| Formula | Symmetry | Theory | Result |
|---|---|---|---|
| UPu4O10 | No. 87 | HSE | computed energy band gap 0.66 eV |
| orthorhombic ZnSb | - | r²SCAN+rVV10 | average Bader volume of Zn 17.6 Å^3; average Bader volume of Sb 32.8 Å^3 |
| SrCa5Pd6 | No. 71 | r²SCAN | plasma energy 4.15 eV; root-mean-square Fermi velocity 6.48 ×10⁵ m/s; resistivity–mean free path product (ρλ) 20.2 ×10⁻¹⁶ Ω m²; minimum plasma energy ħω_p 4.14 eV; maximum Drude plasma frequency 4.17 eV; best-axis ρλ 19.2 ×10⁻¹⁶ Ω m² |
| TaNb2C2 | R-3m | r²SCAN | elastic tensor component C11 498 GPa; elastic tensor component C12 119 GPa; elastic tensor component C13 170 GPa; elastic tensor component C33 464 GPa; elastic tensor component C44 123 GPa; elastic tensor component C14 -37.3 GPa |
| Y3NiHg2In3 | No. 189 | r²SCAN | volume-normalized absorption cross section of a small nanosphere in water (400–700 nm) 15 μm²/μm³; volume-normalized absorption cross section of a small nanosphere in water (700–1350 nm) 4.8 μm²/μm³ |
| Y8SiSe3S4 | No. 166 | r²SCAN | average Bader volume of Y 15.7 Å^3; average Bader volume of Si 32.5 Å^3; average Bader volume of Se 31.2 Å^3; average Bader volume of S 27.9 Å^3 |
| CaYBiSe4 | P2/m | r²SCAN+rVV10 | principal component of the electric field gradient at the calcium site -1.13 ×10²¹ V/m²; Ca quadrupolar asymmetry parameter ηQ 0.18; Ca quadrupolar coupling constant CQ (absolute value) 1.12 MHz; highest pure quadrupole resonance frequency of calcium 0.239 MHz; principal component of the electric field gradient at the yttrium site -3.77 ×10²¹ V/m²; Y quadrupolar asymmetry parameter ηQ 0.15 |
| ordered AgSe0.5S1.5 | No. 9 | r²SCAN shifted to the HSE06 gap | n(0) 2.68; electronic contribution to the dielectric constant 7.19; n(589 nm) 3.03; birefringence in the long-wavelength limit 0.308; birefringence at a wavelength of 589 nm 0.495; absorption threshold for vertical transitions at α = 1 μm⁻¹ 2.40 eV |